First-principles data

crystal; symmetry; theory; reaction energy ΔE_rxn for decomposition releasing Se(s) [eV per Se atom]
Cd6TeSe5; Pmm2; r2SCAN+rVV10; 1.44